{"compound": "gaseous YBr", "system": "name: yttrium monobromide", "method": "ωB97M-V//ωB97X-D3(BJ)", "Y 5s share of the orbital emptied by vertical ionization [%]": 82, "Y 4d share of the orbital emptied by vertical ionization [%]": 10, "share of the orbital emptied by vertical ionization that lies outside the free atoms' occupied shells [%]": 6, "root-mean-square radius of the orbital emptied by vertical ionization [Å]": 2.1}